Computed values

- H interstitial in amorphous Sn-Zn-O (Sn:Zn = 1:2), 154-atom supercell, sample 1, E_F at the CBM, referenced to ½H₂: HISS (remark: a learned potential made the glass; not checked against measurements) defect formation energy at the lowest-energy site, q = +1 -0.94 eV, most-stable-site formation energy (charge -1, only hydridic H counted at -1) 0.14 eV